Simulation summary

Compound & System & Functional & Remark & Electron energy at the peak of the ionisation cross section [eV] \\
\hline
gaseous ZnMe(NC4H8) & name: methyl(pyrrolidino)zinc & binary-encounter-Bethe (BEB) theory on G0W0 levels//ωB97X-D3(BJ) & not checked against measurements & 78 \\